DFT results

Task: estimate the r2SCAN+rVV10 result for B1 K2 Na1 P2 (C2/m, No. 12).
Answer: calculated density 1.81 g/cm^3, signed distance to the hull of all other phases (positive above) -7 meV per atom and crystal binding energy relative to isolated atoms 3.26 eV per atom

Q: What does r2SCAN+U give for F4 Fe1 Mn1 (P2/m, No. 10)?
A: The calculated density is 4.11 g/cm^3.

Task: estimate the r2SCAN meta-GGA result for BaAg2GeSe4 (I222).
Answer: calculated density 5.67 g/cm^3, signed distance to the hull of all other phases (positive above) -36 meV per atom and crystal binding energy relative to isolated atoms 3.57 eV per atom
As measured, it has a density of 5.821 g/cm³ (orthorhombic, calculated from X-ray cell).

Q: What does r2SCAN meta-GGA give for Hg1 Ni2 Sb1 Te2 (P6_3/mmc, No. 194)?
A: The calculated density is 7.87 g/cm^3, the signed distance to the hull of all other phases (positive above) is 21 meV per atom, the crystal binding energy relative to isolated atoms is 3.01 eV per atom and the N(E_F) is 0.40 per eV per atom.

Q: What does r2SCAN meta-GGA give for UO3 (Pm-3m)?
A: The calculated density is 6.69 g/cm^3, the signed distance to the hull of all other phases (positive above) is 15 meV per atom and the crystal binding energy relative to isolated atoms is 6.72 eV per atom.
Experiment gives it a density of 6.67 g/cm³ (δ, X-ray).

Task: estimate the r2SCAN+U result for F3 K1 V1 (P6_3/mmc, No. 194).
Answer: calculated density 3.18 g/cm^3 and signed distance to the hull of all other phases (positive above) 113 meV per atom

Q: What does r2SCAN meta-GGA give for B1 Ir3 Rh3 Sc2 (Fmm2, No. 42) (non-spin-polarized)?
A: The calculated density is 12.85 g/cm^3, the crystal binding energy relative to isolated atoms is 6.60 eV per atom and the N(E_F) is 0.458 per eV per atom.

Task: estimate the GGA-PBE result for F12 Li2 Mn3 (C2, No. 5).
Answer: calculated density 3.49 g/cm^3, signed distance to the hull of all other phases (positive above) 31 meV per atom and crystal binding energy relative to isolated atoms 4.22 eV per atom

Task: estimate the r2SCAN+U result for Ca1 Mn3 O12 V4 (C2/m, No. 12).
Answer: calculated density 4.91 g/cm^3, signed distance to the hull of all other phases (positive above) 25 meV per atom and N(E_F) 0.05 per eV per atom

Task: estimate the r2SCAN meta-GGA result for La1 Sb1 Te1 (Pnma, No. 62).
Answer: calculated density 6.73 g/cm^3, signed distance to the hull of all other phases (positive above) 27 meV per atom and crystal binding energy relative to isolated atoms 4.37 eV per atom

Q: What does r2SCAN+rVV10 give for As1 Be2 I1 (C2/m, No. 12)?
A: The calculated density is 4.06 g/cm^3 and the crystal binding energy relative to isolated atoms is 3.35 eV per atom.

Q: What does r2SCAN+rVV10 give for Mn2 N2 O1 Si1 (Cmc2_1, No. 36)?
A: The calculated density is 4.41 g/cm^3 and the crystal binding energy relative to isolated atoms is 5.31 eV per atom.

Q: What does GGA-PBE give for Be1 O2 Sr1 (I-42d, No. 122)?
A: The calculated density is 4.63 g/cm^3, the signed distance to the hull of all other phases (positive above) is 185 meV per atom and the crystal binding energy relative to isolated atoms is 5.45 eV per atom.

Q: What does r2SCAN meta-GGA give for Ag1 Cu1 F6 Rb2 (Fm-3m, No. 225)?
A: The calculated density is 5.00 g/cm^3 and the crystal binding energy relative to isolated atoms is 3.61 eV per atom.

Task: estimate the GGA-PBE result for Ba3 O4 Si1 Te1 (P3m1, No. 156).
Answer: calculated density 4.80 g/cm^3, signed distance to the hull of all other phases (positive above) 124 meV per atom and crystal binding energy relative to isolated atoms 5.39 eV per atom

Q: What does r2SCAN meta-GGA give for Au1 Bi1 Ni1 Sn1 (P3m1, No. 156)?
A: The calculated density is 11.51 g/cm^3, the signed distance to the hull of all other phases (positive above) is 44 meV per atom, the crystal binding energy relative to isolated atoms is 3.48 eV per atom and the N(E_F) is 0.45 per eV per atom.